- Pca2₁ ZrO2 with 18.8% Sn on the cation sites, stress-free, one quasi-random Zr26Sn6O64 cell, single domain, axis 1 the long one and 3 along the polarization as counted from fluorite: hybrid DFT (HSE06) (remark: not checked against measurements) elastic constant C11 138 GPa, elastic constant C22 358 GPa, elastic constant C33 341 GPa, elastic constant C23 109 GPa, elastic constant C13 4 GPa, elastic constant C12 58 GPa
- gaseous VOCl, name: chlorooxovanadium: B2GP-PLYP-D3(BJ)//ωB97X-D3(BJ) (remark: the singlet is spin-contaminated, so the true gap is probably about twice this) electronic energy of the singlet relative to the triplet 0.33 eV
- the third intermediate in the aqueous cleavage of the Si-O bond of SiF3-OB(OH)3⁻ (a cluster model of borosilicate glass) by HF, 3 further explicit waters, etchant at 1 mol/L, associative path; at this point: adduct: B3LYP-D4/C-PCM Si-O distance (bond to the leaving group) 1.858 Å
- amorphous form of InGaZnO4, O atom (of a hydroxyl; neighbours Zn at 2.08 Å (which has 4 O), Ga at 2.13 Å (5 O), In at 2.18 Å (5 O); H at 0.974 Å; 0.97 Å from the defect) at interstitial H (charge +1; as a hydroxyl; nearest metals Zn at 2.5 Å, Ga at 2.5 Å, In at 2.6 Å, In at 3.4 Å and In at 3.4 Å): HSE06 on r2SCAN geometries (remark: such values missed their lab check; a learned potential made the glass) quadrupole coupling C_Q of ¹⁷O -5.79 MHz, field-gradient asymmetry η 0.53
- product complex (PC) for the ligand exchange Ga(CH3)3(g) + Al(CH3)2Cl(g) → Ga(CH3)2Cl(g) + Al(CH3)3(g), singlet: r2SCAN-D4//ωB97X-D3(BJ) (remark: not checked against measurements) enthalpy at 298 K relative to the separated reactants -76.9 kJ/mol
- Σ3 (771)/(113)[1-10] asymmetric tilt grain boundary in fcc Ag: RPBE (remark: the same calculation in r2SCAN missed its lab check; sensitive to the k-points) grain boundary energy 0.193 J/m²
- gaseous Si(CF3)Cl2, name: dichloro(trifluoromethyl)silicon: ωB97X-D3(BJ) Si-C distance 1.949 Å, Si-Cl distance (center to ligand) 2.032 Å, C-Si-Cl angle 106 degrees, Cl-Si-Cl angle 111 degrees
- HfO2/SiO2 on Si(001) (model 2), Hf atom (bonded to 6 O at 2.05 to 2.22 Å; 3.9 Å into the amorphous HfO2 from the SiO2/HfO2 interface nearest the channel's upper face) in a stack: r2SCAN ΔSCF on HSE06 geometries (remark: atoms' shifts narrowly missed their lab check; one small model of the interface; a final state kept from drawing electrons into an empty level; the frozen core made Hf's shifts 21% too large in test molecules) core-level Hf 4f binding-energy shift (relative to the mean line inside the amorphous HfO2) 0.01 eV